DFT results

SiO2(101) (α-cristobalite, 4.9 single silanols/nm²), reaction O-B(OMe)2* + H2O → O-B(OH)(OMe)* + MeOH (co-reactant's ligand exchange; following O-H* + B(OMe)3 → O-B(OMe)2* + MeOH; the grafted B is bonded to one O of the surface), 1.63 nm² supercell by HSE06-D3(BJ)//r2SCAN+rVV10 (remark: r2SCAN+rVV10 missed its lab check on barriers; a higher saddle may lie on the way) -> activation barrier (from the adsorbed state) 0.90 eV, transition-state energy (relative to the separated reactants) 0.16 eV, reverse barrier (from the adsorbed products) 0.59 eV, overall barrier (largest rise from any state to a later one, desorption included) 1.03 eV